With optB86b-vdW, we obtain for TiWP2 in No. 164 (remark: doubtful: it includes the strain energy of another functional's geometry) a formation energy of -0.79 eV/atom.
Calculations on Sc3RuGa2Al3 in No. 189 with r2SCAN+SOC yield a formation energy of -0.74 eV/atom.
Calculations on Zr5BN4 in No. 87 with DFT (PBEsol) yield a formation energy of -1.72 eV/atom.
Calculations on CaZnPH in R-3m with DFT-LDA (remark: doubtful: it includes the strain energy of another functional's geometry) yield a formation energy of -0.80 eV/atom.
With DFT (r2SCAN), we obtain for BaIrGa2 in No. 166 a formation energy of -0.58 eV/atom.
With SOGGA, we obtain for Zr4NbZn3 in P4/mmm (remark: doubtful: it includes the strain energy of another functional's geometry) a formation energy of -0.20 eV/atom.
Calculations on Cs4Ca4AsPSb2 in I4mm with r2SCAN-L yield a formation energy of -0.97 eV/atom.
With DFT (PBEsol), we obtain for Cu5O8 in F-43m a formation energy of -0.31 eV/atom.